First-principles data

crystal	system	method	result
second transition state in the aqueous cleavage of the Si-C bond of SiF3-CH2OH (a cluster model of a low-k film, as made or after a plasma) by HF2⁻	3 further explicit waters, etchant at 1 mol/L, associative path; at this point: Si-F forms and H transfer	B3LYP-D4/C-PCM	distance between the central Si and the leaving C 1.914 Å; imag. freq. (abs. value) 134 cm^-1; incipient Si–F bond length 2.361 Å; attack angle relative to the bond to the leaving group 83 degrees
first transition state in the aqueous cleavage of the Si-C bond of SiF3-C6H5 (a cluster model of a low-k film, as made or after a plasma) by water	3 further explicit waters, in pure water, associative path; at this point: Si-O forms	B3LYP-D4/C-PCM	distance between the central Si and the leaving C 1.840 Å; imag. freq. (abs. value) 138 cm^-1; incipient Si–O bond length 2.232 Å; attack angle relative to the bond to the leaving group 84 degrees
the transition state of the gas-phase ligand exchange SiH(CH3)3 + SiCl(CH3)3 → SiHCl(CH3)2 + Si(CH3)4	singlet path, step 2 of 2	ωB97X-D3(BJ)	d(Si–C) for the bond broken by the reaction 2.20 Å; MBO of the Si–C bond that breaks in the reaction 0.57; d(Si–Cl) for the bond broken by the reaction 3.72 Å; MBO of the Si–Cl bond that breaks in the reaction 0.04; Si-Cl bond distance (bond that forms during the reaction) 2.67 Å; Mayer bond order (MBO) of the Si–Cl bond created during the reaction 0.40
third intermediate in the aqueous cleavage of the Si-C bond of SiF3-C(SiH3)3 (a cluster model of SiC or SiCO) by HF2⁻	3 further explicit waters, etchant at 1 mol/L, associative path; at this point: with the bond broken and a new group on the center	B3LYP-D4/C-PCM	distance between the central Si and the leaving C 5.566 Å
first transition state in the aqueous cleavage of the Si-C bond of SiH-CH2 at a corner of the cage Si4(CH2)6, whose other corners bear H (a cluster model of SiC) by water	3 further explicit waters, in pure water, associative path; at this point: Si-O forms and 2 H transfers	B3LYP-D4/C-PCM	distance between the central Si and the leaving C 1.924 Å; imag. freq. (abs. value) 210 cm^-1; incipient Si–O bond length 1.821 Å; attack angle relative to the bond to the leaving group 119 degrees
the gas-phase ligand exchange Si(CH3)3(N(CH3)2) + SiCl(CH3)3 → SiCl(CH3)2(N(CH3)2) + Si(CH3)4	-	ωB97X-D3(BJ)	length of the reacting Si–C bond in the first reactant 1.87 Å; Mayer bond order (MBO) of the reactive Si–C bond in the first reactant 1.13; q_Hirshfeld(Si) in the first reactant 0.41 e; second reactant's reacting Si–Cl bond length 2.08 Å; Mayer bond index for the Si-Cl bond that reacts in the second reactant 1.09; Hirshfeld charge on Si in the second reactant 0.39 e
aqueous SiF3-CH2F	before any attack on the bond shown by the dash	B3LYP-D4/C-PCM	distance between the central Si and the leaving C 1.857 Å
transition state of the gas-phase ligand exchange PtH(CH3)(cod) + SiH4 → PtH2(cod) + SiH3CH3	singlet path, step 1 of 2; cod: 1,5-cyclooctadiene	ωB97X-D3(BJ)	Si-C bond distance (bond that forms during the reaction) 3.05 Å; Mayer bond order (MBO) of the Si–C bond created during the reaction 0.04
first transition state in the aqueous cleavage of the Si-C bond of SiF3-CH2SiH3 (a cluster model of SiC or SiCO) by water (helped by ethylenediamine)	3 further explicit waters, etchant at 1 mol/L, associative path; at this point: Si-O forms and H transfer	B3LYP-D4/C-PCM	distance between the central Si and the leaving C 1.818 Å; imag. freq. (abs. value) 53 cm^-1; incipient Si–O bond length 2.887 Å; attack angle relative to the bond to the leaving group 82 degrees
homogeneous gas reaction SiCl(CH3)3 + GeH2 → CH3GeH2SiCl(CH3)CH3 (bond insertion)	-	ωB97X-D3(BJ)	length of the reacting Si–C bond in the first reactant 1.86 Å; Mayer bond order (MBO) of the reactive Si–C bond in the first reactant 1.15; q_Hirshfeld(Si) in the first reactant 0.39 e
second transition state in the aqueous cleavage of the Si-C bond of Si(OH)3-CF3 (a cluster model of a low-k film, as made or after a plasma) by acid hydrolysis with H3O⁺	3 further explicit waters, etchant at 1 mol/L, associative path; at this point: Si-C breaks and 2 H transfers	B3LYP-D4/C-PCM	distance between the central Si and the leaving C 2.882 Å; imag. freq. (abs. value) 145 cm^-1
exchange reaction SiH(CH3)2(N(CH3)2) (g) + BH3 (g) → SiH2(CH3)(N(CH3)2) (g) + BH2CH3 (g)	-	ωB97X-D3(BJ)	length of the reacting Si–C bond in the first reactant 1.87 Å; Mayer bond order (MBO) of the reactive Si–C bond in the first reactant 1.12; q_Hirshfeld(Si) in the first reactant 0.39 e; second reactant's reacting B–H bond length 1.20 Å; Mayer bond index for the B-H bond that reacts in the second reactant 0.98; Hirshfeld charge on B in the second reactant 0.18 e
the gas-phase protolysis SiF2(CH3)(N(CH3)2) + HF → SiF3N(CH3)2 + CH4	-	ωB97X-D3(BJ)	length of the reacting Si–C bond in the first reactant 1.84 Å; Mayer bond order (MBO) of the reactive Si–C bond in the first reactant 1.15; q_Hirshfeld(Si) in the first reactant 0.52 e; second reactant's reacting H–F bond length 0.93 Å; Mayer bond index for the H-F bond that reacts in the second reactant 0.97
second intermediate in the aqueous cleavage of the Si-C bond of Si(OH)2F-CH3 (a cluster model of a low-k organosilicate) by NH2O⁻	3 further explicit waters, etchant at 1 mol/L, associative path; at this point: adduct	B3LYP-D4/C-PCM	distance between the central Si and the leaving C 1.924 Å
transition state of the gas-phase reaction Ru(cyclo[CHCHCHCHN])(EtCp) + SiH(OSiH3)3 → RuH(cyclo[CHCHCHCHN]) + Si(OSiH3)3(cyclo[C(CH2CH3)CHCHCHCH])	singlet path, step 2 of 2; second reactant: a molecular model of a hydride; surface modeled: silica	ωB97X-D3(BJ)	Si-C bond distance (bond that forms during the reaction) 2.00 Å; Mayer bond order (MBO) of the Si–C bond created during the reaction 0.72